## Mg2ZnN2 [I4/mmm], (110) surface, 13.3 Å film
DFT (LDA) results
EA: 3.71 eV

## InAsS3, neutral S-site vacancy (V_S) (next to 1 As and 2 In) in a sheet, 20-atom supercell
DFT-PBEsol results
remark: doubtful
EA: 4.63 eV

## Bi2Co2TaSc [#31], (100) slab, 6.4 Å thick film
DFT (LDA) results
EA: 4.34 eV

## AgTlO2 [R-3m], (11-20) surface, 6.9 Å film
MGGAC results
EA: 4.98 eV

## Sn2BaTe3 [#2], (010) slab, 20.9 Å thick film
DFT (LDA) results
EA: 4.84 eV

## CdInBr3 [#62], (001) slab, 15.1 Å thick film
N12 results
EA: 3.31 eV

## CsHSe [#160], (11-20) slab, 14.0 Å thick film
DFT-PBEsol results
EA: 1.81 eV

## GaInS2 [#11], (010) slab, 7.3 Å thick film
HISS results
EA: 3.21 eV

## Ag2MgTeSe4 [#74], (110) slab, 5.6 Å thick film
DFT-PBEsol results
EA: 4.62 eV

## CdPb4STe4 [#166], (11-20) slab, 4.4 Å thick film
r2SCAN+rVV10 results
EA: 3.51 eV

## Hg3MgSeTe3 [#160], (11-20) slab, 6.8 Å thick film
DFT (r2SCAN) results
EA: 4.09 eV

## AuLiC2 [#187], (11-20) slab, 5.6 Å thick film
hybrid DFT (HSE06) results
EA: 3.94 eV

## tetragonal bismuthyl chloride [#129], 2D form, 2 layers thick
rSCAN results
EA: 4.71 eV

## chromium disulfide [#160], 2D form, 4 layers thick
HISS results
remark: doubtful
EA: 5.49 eV

## Mg2Zn3S4Se [Imm2], (100) surface, 7.8 Å film
DFT-PBEsol results
EA: 3.57 eV

## GaIn3Se3S, Zn at the Ga position (Zn_Ga) in a sheet, 1 out of 4
hybrid DFT (HSE06) results
remark: doubtful
EA: 5.42 eV

## InSrClBr2 [#11], (010) slab, 11.8 Å thick film
hybrid DFT (HSE06) results
EA: 2.01 eV

## GeO [Imm2], sheet, 2 layers
rVV10 results
EA: 3.26 eV

## 4H-lead diiodide, 2D form, 2 layers thick
r2SCAN+rVV10 results
EA: 3.77 eV

## AuLaO [#166], (11-20) slab, 10.1 Å thick film
SCAN+rVV10 results
EA: 2.86 eV

## ReMoTaS6 [#8], 2D form, 2 layers thick
r2SCAN+D3(BJ) results
remark: doubtful
EA: 4.59 eV

## W2S3Te [#12], 2D form, 4 layers thick
HISS results
EA: 3.39 eV

## silver metagermanate [#36], (100) slab, 4.8 Å thick film
MS-PBEl results
EA: 4.09 eV

## Hf2Pt3S7Se3 [Cm], sheet, 2 layers
HSEsol+SOC results
remark: doubtful
EA: 4.58 eV

## rubidium trichlorostannate [#38], (010) slab, 7.6 Å thick film
HISS results
remark: doubtful: the cells may differ in a second way, such as a distortion that only some of them made, so their differences needn't come from the stated change
EA: 2.44 eV

## CsYbI3 [Pnma], (001) surface, 8.3 Å film
HSEsol results
remark: 4f levels left out
EA: 2.23 eV

## InSeO3F [P-1], (001) surface, 13.1 Å film
WC results
EA: 3.85 eV

## Li3Cs2At5 [#12], (010) slab, 7.2 Å thick film
DFT-PBEsol results
EA: 2.23 eV

## BaI2O6 [C2/c], (110) surface, 12.3 Å film
DFT (r2SCAN) results
EA: 2.46 eV

## GaInNAs [#26], (110) slab, 13.2 Å thick film
N12 results
EA: 4.35 eV

## TiZr2Hf2Se10 [#8], 2D form, 2 layers thick
rVV10 results
EA: 5.42 eV

## LaHBr2 [#194], 2D form, 3 layers thick
r2SCAN+D3(BJ) results
EA: 3.13 eV